Calculated properties

crystal & space group & system & theory & γ_surf [J m-2] \\
\hline
SnSi2(100) surface & I4/mmm & d_slab = 5.0 Å & PET-OMat-S (machine-learned potential) & 0.3 \\